Computed values

Formula & Space group & System & Functional & Density of states within about 0.2 eV of the Fermi level [states/eV per atom] \\
\hline
Mg$_4$PdZn$_2$ & - & (0001) film, about 7 Å thick (on the ordered crystal's own axes) & r2SCAN & 0.348 \\
orthorhombic Ti$_2$GeSi$_3$ & Pmm2 & - & rev-vdW-DF2 & 0.491 \\